Q: What does DFT (r2SCAN) give for the (10-10) surface of La6IrSn2 (space group P-62m) (7.3 Å film)?
A: The DOS within ~0.2 eV of EF is 1.095 states/eV per atom.

Task: estimate the r2SCAN+SOC result for Hf2ZrC2N(11-20) (space group P3m1) (t_film = 6.5 Å).
Answer: DOS within ~0.2 eV of EF 0.482 states/eV per atom